Compound  Symmetry  Functional  Result
Ni2NbMgSb2  P-4m2  GGA-PBEsol  phonon-limited resistivity along the most conductive direction at room temperature 46.12 μΩ cm; resistivity anisotropy ρ_max/ρ_min 1.02; Ziman resistivity ρe-ph at T = 77 K 7.07 μΩ cm; phonon-limited TCR at room temperature 0.36 % per K; τ_Drude(300 K) 11.4 fs; plasma frequency (PBEsol) 3.04 eV
La2PI2  P-3m1  r²SCAN  phonon-limited resistivity along the most conductive direction at room temperature 36.99 μΩ cm
Cu2LaSi2  I4/mmm  r²SCAN  phonon-limited resistivity along the most conductive direction at room temperature 12.30 μΩ cm; resistivity anisotropy ρ_max/ρ_min 1.08; ρph(77 K) from Ziman's formula with r2SCAN 1.84 μΩ cm; r2SCAN phonon-limited TCR at room temperature 0.38 % per K; τ_Drude (300 K, r2SCAN) 15.0 fs; ħω_p (r²SCAN) 5.03 eV
Zr2Si2SbTe  P4mm  GGA-PBEsol  phonon-limited resistivity along the most conductive direction at room temperature 16.17 μΩ cm; resistivity anisotropy ρ_max/ρ_min 3.72; Ziman resistivity ρe-ph at T = 77 K 2.47 μΩ cm; phonon-limited TCR at room temperature 0.39 % per K; τ_Drude(300 K) 18.9 fs; plasma frequency (PBEsol) 3.48 eV
TaInSeS  P3m1  GGA-PBEsol  phonon-limited resistivity along the most conductive direction at room temperature 50.20 μΩ cm; resistivity anisotropy ρ_max/ρ_min 1.02; Ziman resistivity ρe-ph at T = 77 K 10.66 μΩ cm; phonon-limited TCR at room temperature 0.35 % per K; τ_Drude(300 K) 8.1 fs; plasma frequency (PBEsol) 3.44 eV
Li3Au  Fm-3m  GGA-PBEsol  phonon-limited resistivity along the most conductive direction at room temperature 23.09 μΩ cm; resistivity anisotropy ρ_max/ρ_min 1.00; Ziman resistivity ρe-ph at T = 77 K 4.53 μΩ cm; phonon-limited TCR at room temperature 0.36 % per K; τ_Drude(300 K) 6.0 fs; plasma frequency (PBEsol) 5.94 eV
LiPdSb  Cmcm  GGA-PBEsol  phonon-limited resistivity along the most conductive direction at room temperature 31.34 μΩ cm; resistivity anisotropy ρ_max/ρ_min 3.03; Ziman resistivity ρe-ph at T = 77 K 9.30 μΩ cm; phonon-limited TCR at room temperature 0.35 % per K; τ_Drude(300 K) 16.7 fs; plasma frequency (PBEsol) 2.52 eV
orthorhombic WP2  -  r²SCAN  phonon-limited resistivity along the most conductive direction at room temperature 26.28 μΩ cm; resistivity anisotropy ρ_max/ρ_min 1.79; ρph(77 K) from Ziman's formula with r2SCAN 2.99 μΩ cm; r2SCAN phonon-limited TCR at room temperature 0.42 % per K; τ_Drude (300 K, r2SCAN) 25.8 fs; ħω_p (r²SCAN) 2.37 eV
TiGeSb  P4/nmm  GGA-PBEsol  phonon-limited resistivity along the most conductive direction at room temperature 16.03 μΩ cm; resistivity anisotropy ρ_max/ρ_min 3.78; Ziman resistivity ρe-ph at T = 77 K 2.65 μΩ cm; phonon-limited TCR at room temperature 0.38 % per K; τ_Drude(300 K) 14.3 fs; plasma frequency (PBEsol) 4.01 eV
WC-type OsB  -  GGA-PBEsol  phonon-limited resistivity along the most conductive direction at room temperature 6.36 μΩ cm; resistivity anisotropy ρ_max/ρ_min 1.94; resistivity of a square wire of width 8 nm at room temperature 13.3 μΩ cm
Ta5As4  I4/m  r²SCAN  phonon-limited resistivity along the most conductive direction at room temperature 29.04 μΩ cm; resistivity anisotropy ρ_max/ρ_min 2.41; ρph(77 K) from Ziman's formula with r2SCAN 7.32 μΩ cm; r2SCAN phonon-limited TCR at room temperature 0.363 % per K; τ_Drude (300 K, r2SCAN) 15.0 fs; ħω_p (r²SCAN) 2.62 eV
NaHgBi  F-43m  GGA-PBEsol  phonon-limited resistivity along the most conductive direction at room temperature 19.22 μΩ cm; resistivity anisotropy ρ_max/ρ_min 1.00; resistivity of a square wire of width 8 nm at room temperature 77.5 μΩ cm